Simulation summary

DFT (r2SCAN) gives one impact of a neutral 5 eV H atom on p(2×2)-reconstructed clean Si(100) with buckled dimers (incident along the normal, on a line that passes 1.79 Å from Si at the top and 0.84 Å from Si 1.4 Å below the top, slab at 0 K, at the moment of the greatest force on the projectile) (remark: not checked against measurements; one trajectory, not a mean) a system potential energy measured from that of the unperturbed target and the free projectile of 4.51 eV.
r2SCAN+rVV10 on r2SCAN geometries predicts that one impact of a neutral 8 eV He atom on adsorbate-free W(100) (incident along the normal, on a line that passes 1.45 Å from W at the top and 1.35 Å from W 1.5 Å below the top, slab at 0 K, at the moment of the greatest force on the projectile) (remark: not checked against measurements; one trajectory, not a mean) has a system potential energy measured from that of the unperturbed target and the free projectile of 3.15 eV.
DFT (r2SCAN) gives one impact of a neutral 25 eV Ar atom on bare (-111)-oriented monoclinic HfO2 surface (incident along the normal, aimed at a point 0.1 Å from the highest atom, which is O, on a line that passes 0.10 Å from O at the top and 1.82 Å from Hf 0.9 Å below the top, slab at 0 K, at the moment of the greatest force on the projectile) (remark: not checked against measurements; one trajectory, not a mean) a system potential energy measured from that of the unperturbed target and the free projectile of 10.02 eV.
r2SCAN+rVV10 on r2SCAN geometries gives one impact of a neutral 6.8 eV Xe atom on bare Pt(111) (incident at 30° from the normal, on a line that passes 0.41 Å from Pt at the top and 0.81 Å from Pt 2.3 Å below the top, slab at 0 K, at the moment of the greatest force on the projectile) (remark: not checked against measurements; one trajectory, not a mean) a system potential energy measured from that of the unperturbed target and the free projectile of 4.00 eV.
r2SCAN+rVV10 on r2SCAN geometries gives one impact of a neutral 14 eV Ar atom on (0001) graphite surface (45° off-normal incidence, aimed along a line 1.90 Å from one top-layer C atom and 1.47 Å from another, substrate temperature 0 K, at the instant of maximum force on the projectile) (remark: not checked against measurements; one trajectory, not a mean) a system potential energy measured from that of the unperturbed target and the free projectile of 5.02 eV.